compound	system	functional	remark	result
SiH3(NMe2) adsorbed on bare In0.5Ga0.5As(110)	adsorbed as the whole molecule, 0.69 per square nanometre	r2SCAN+rVV10	this method missed its lab check; the alloy is an ordered stand-in	adsorption energy (negative if bound) -1.02 eV
melt-quenched amorphous InGaZnO4 (quench rate 270 K/ps)	O atom (neighbours Zn at 1.96 Å (which has 4 O), Zn at 1.98 Å (4 O), In at 2.05 Å (4 O); 2.93 Å from the defect) at an O vacancy (charge +2; the missing O was bonded to 1 In and 2 Zn; nearest metals Zn at 1.9 Å, Zn at 2.3 Å, In at 2.4 Å, Zn at 3.3 Å and In at 3.3 Å), convolved with a 1 eV broadening function, energies calibrated on the observed peak of ZnO	r2SCAN with half a core hole	not checked against measurements; a learned potential made the glass	peak cross-section of the O K-edge absorption (1st of 4 peaks) 0.88 Mb; peak cross-section of the O K-edge absorption (2nd of 4 peaks) 0.79 Mb; peak cross-section of the O K-edge absorption (3rd of 4 peaks) 0.65 Mb; peak cross-section of the O K-edge absorption (4th of 4 peaks) 0.59 Mb
Ru in bcc Mo at the Σ = 3 symmetric tilt boundary, GB plane (112), rotation axis [1-10]	solute at the Mo site with the most free volume, 1 atom per 0.73 nm²	r2SCAN	this method missed its lab check	segregation energy from a substitutional site in bulk Mo (negative if bound) -0.39 eV
the gas-phase dissociation WF4Cl2⁻ → WF4Cl⁻ + Cl	-	ωB97M-V//ωB97X-D3(BJ)	not checked against measurements; far from the other functionals	dissociation energy at 0 K 3.92 eV
Y-O bond-breaking reaction in aqueous etching of Y silicate by the F⁻ ion (cluster model Y(OH)2(H2O)-OSi(OH)3)	3 additional explicit waters, etchant concentration 1 mol/L, via initial coordination of the entering group to the metal	r2SCAN-D4/SMD//B3LYP-D4	this method missed its lab check; the change with temperature is unreliable; rough, as its top isn't a saddle; the metal has fewer neighbors than in many solids, so may react far more easily than its film; the metal may hold too few waters; ωB97M-V's barriers on metals are below measured ones; forms with a further bridge, which can be much lower, were left out	log10 of the Eyring rate per bond in s⁻¹ (80 °C, 1 mol/L of etchant) 8.2
amorphous HfO2 with 6.7 F per nm²	reaction HfH3* + F* + H2(g) → HfH4* + HF(g) at a top Hf atom (originally bonded to 5 F and 1 O), 1.19 nm² cell	rev-vdW-DF2//r2SCAN+rVV10	not checked against measurements; one patch of a glass that a learned potential made; the surface is metastable, as it has a lower form	reaction energy of the ligand's uptake 2.08 eV
amorphous Ga2O3 (a-Ga2O3)	Ga atom (bonded to 4 O; to 5 O without the defect; 3.86 Å from the defect) at an O vacancy holding one H (charge +1; as H on metal; the missing O was bonded to 3 Ga; nearest metals Ga at 1.7 Å, Ga at 1.9 Å, Ga at 2.1 Å, Ga at 3.3 Å and Ga at 3.4 Å)	LAK on r2SCAN geometries	such values missed their lab check; a learned potential made the glass	quadrupole coupling C_Q of ⁷¹Ga -27.3 MHz
the reaction CH2NH2* → CH2* + NH2* on Rh(111)	-	rev-vdW-DF2	not checked against measurements	reaction energy (each species adsorbed separately) 0.06 eV